* the aqueous cleavage of the Si-O bond of Si(OH)3-OB(OH)2 (a cluster model of borosilicate glass) by H3PO4 with H3O⁺, 3 further explicit waters, etchant at 1 mol/L, its parts already together, associative path: ωB97M-V/SMD//B3LYP-D4 (remark: this method missed its lab check) electronic energy of the reactant complex relative to the isolated reactants -49.6 kJ/mol, electronic energy of the first transition state (Si-O bond formation) relative to the separated reactants -24.7 kJ/mol, Eel(INT1, adduct) − Eel(separated reactants) -37.5 kJ/mol, electronic energy of the second transition state (hydrogen transfer) with respect to the isolated reactants -23.0 kJ/mol, electronic energy change on forming the second intermediate (an adduct) from the isolated reactants -33.4 kJ/mol, third-step (Si–O bond scission) transition-state electronic energy relative to the reactants at infinite separation -27.3 kJ/mol
* the aqueous cleavage of the Sn-O bond of Sn(OH)3-OSn(OH)3 (a cluster model of SnO2) by acetic acid, 3 further explicit waters, etchant at 1 mol/L, a path on which the metal first binds the new group: ωB97M-V/SMD//B3LYP-D4 (remark: this method missed its lab check; includes the metal's uptake of water; the metal may hold too few waters; forms with a further bridge, which can be much lower, were left out) electronic energy of the reactant complex relative to the isolated reactants -160.6 kJ/mol, electronic energy of the first transition state (Sn-O bond formation) relative to the separated reactants -150.3 kJ/mol, E_elec(TS2, Sn–O breaking and H transfer) − E_elec(separated reactants) -140.1 kJ/mol, electronic energy of the product complex relative to the isolated reactants -166.1 kJ/mol
* aqueous cleavage of the Hf-O bond of Hf(OH)3-OZr(OH)3 (a cluster model of doped or mixed HfO2) by acid hydrolysis with H3O⁺, 3 further explicit waters, etchant at 1 mol/L, hydrolysis: ωB97M-V/SMD//B3LYP-D4 (remark: this method missed its lab check; includes the metal's uptake of water; the metal may hold too few waters; forms with a further bridge, which can be much lower, were left out) electronic energy of the reactant complex relative to the isolated reactants -197.8 kJ/mol, electronic energy change from isolated reactants to the transition state for hafnium–oxygen bond cleavage -137.5 kJ/mol
* aqueous cleavage of the Si-N bond of Si(OSi(OH)3)(OH)2-NHSiH3 (a cluster model of nitride with silica on it) by H2PO4⁻, 3 further explicit waters, etchant at 1 mol/L, associative path: ωB97M-V/SMD//B3LYP-D4 (remark: this method missed its lab check) electronic energy of the reactant complex relative to the isolated reactants -82.1 kJ/mol, electronic energy of the first transition state (Si-O bond formation) relative to the separated reactants -47.0 kJ/mol, E_elec rel. to isolated reactants (INT, adduct) -99.5 kJ/mol, relative electronic energy of TS2 (Si-N scission, separated reactants as zero) -79.1 kJ/mol, electronic energy of the product complex relative to the isolated reactants -116.1 kJ/mol
* the aqueous cleavage of the Si-O bond of Si(OH)3-OPO(OH)2 (a cluster model of phosphosilicate glass) by water (helped by H3PO4), 3 further explicit waters, etchant at 1 mol/L, associative path: ωB97M-V/SMD//B3LYP-D4 (remark: this method missed its lab check) electronic energy of the reactant complex relative to the isolated reactants -83.3 kJ/mol
* oxidative reaction of CH3C(O)OOH with the Si–Si linkage of the silicon model cluster SiF3–SiH2SiH3 in aqueous medium, 3 further explicit waters, etchant at 1 mol/L, multistep oxidation: ωB97M-V/SMD//B3LYP-D4 (remark: this method missed its lab check) electronic energy of the reactant complex relative to the isolated reactants -31.5 kJ/mol, electronic energy of the first transition state (Si–O bond formation with hydrogen transfer) with respect to the isolated reactants -20.6 kJ/mol, E_elec rel. to isolated reactants (INT, adduct) -37.6 kJ/mol, electronic energy of the second transition state relative to the separated reactants (2 Si-O bonds form, Si-Si breaks and O-O breaks) -8.0 kJ/mol, electronic energy of the product complex relative to the isolated reactants -590.2 kJ/mol
* aqueous Ge–H oxidation of germanium, modeled as a Ge(GeH3)(OH)2-H cluster, with H2O2 as the oxidant, 3 further explicit waters, etchant at 1 mol/L, multistep oxidation: ωB97M-V/SMD//B3LYP-D4 (remark: this method missed its lab check) electronic energy of the reactant complex relative to the isolated reactants -44.4 kJ/mol, ΔEel(separated reactants → TS1, Ge–O formation + 2 H transfers) 30.3 kJ/mol, E_elec rel. to isolated reactants (INT, adduct) 20.9 kJ/mol, electronic energy of transition state 2 with respect to the isolated reactants, H-O formation, Ge-H cleavage and O-O cleavage 91.1 kJ/mol, electronic energy of the product complex relative to the isolated reactants -429.4 kJ/mol
* the aqueous cleavage of the Si-N bond of SiF3-NHSi(CH3)3 (a cluster model of SiCN) by H3PO4, 3 further explicit waters, etchant at 1 mol/L, associative path: ωB97M-V/SMD//B3LYP-D4 (remark: this method missed its lab check) electronic energy of the reactant complex relative to the isolated reactants -30.0 kJ/mol, electronic energy of the first transition state (Si-O bond formation) relative to the separated reactants -36.7 kJ/mol, Eel(INT1, adduct) − Eel(separated reactants) -54.4 kJ/mol, electronic energy of the second transition state (hydrogen transfer) with respect to the isolated reactants -48.3 kJ/mol, electronic energy change on forming the second intermediate (an adduct) from the isolated reactants -92.3 kJ/mol, electronic energy change from the separated reactants to the third transition state, in which a new Si–O bond is formed -65.4 kJ/mol
* OH⁻-induced Si–Si cleavage of SiH2(SiH3)-SiH3 in water (cluster model for Si), 6 further explicit waters, etchant at 1 mol/L, associative path: ωB97M-V/SMD//B3LYP-D4 (remark: this method missed its lab check) electronic energy of the reactant complex relative to the isolated reactants -18.7 kJ/mol, electronic energy of the first transition state (Si-O bond formation) relative to the separated reactants -12.9 kJ/mol, Eel(INT1, adduct) − Eel(separated reactants) -26.7 kJ/mol, relative electronic energy of TS2 (Si–Si scission, separated reactants = 0) -4.3 kJ/mol, E_elec rel. to isolated reactants (2nd intermediate, bond broken, new group on centre) -20.7 kJ/mol, third-step (H transfer) transition-state electronic energy relative to the reactants at infinite separation -10.8 kJ/mol
* hydrolytic cleavage of the germanium–silicon bond of the SiGe model compound Ge(OH)F2-SiH3 by H2O in an aqueous medium, 3 further explicit waters, in pure water, associative path: ωB97M-V/SMD//B3LYP-D4 (remark: this method missed its lab check) electronic energy of the reactant complex relative to the isolated reactants -37.5 kJ/mol, electronic energy of the first transition state (Ge–O bond formation with hydrogen transfer) with respect to the isolated reactants -2.6 kJ/mol, E_elec rel. to isolated reactants (INT, adduct) -35.8 kJ/mol, E_elec(TS2, Ge–Si breaking and H transfer) − E_elec(separated reactants) 148.2 kJ/mol, electronic energy of the product complex relative to the isolated reactants -42.2 kJ/mol
* rupture of the Si-O bond in Si(OH)3-OC(O)CH3, a deposited SiO2 cluster model, by OH⁻ (aq), 3 further explicit waters, etchant at 1 mol/L, associative path: ωB97M-V/SMD//B3LYP-D4 (remark: this method missed its lab check) electronic energy of the reactant complex relative to the isolated reactants -101.3 kJ/mol, ΔEel(separated reactants → TS1, Si–O formation + 2 H transfers) -49.7 kJ/mol, E_elec rel. to isolated reactants (INT, adduct) -112.8 kJ/mol, relative electronic energy of TS2 (Si-O scission, separated reactants as zero) -108.4 kJ/mol, electronic energy of the product complex relative to the isolated reactants -145.0 kJ/mol